DFT results

CuMgZnAlTe4 (I-4)
functional: MACE-MPA-0 (machine-learned potential)
transverse speed of sound in a polycrystal: 1.943 km/s
elastic Debye temperature: 207.9 K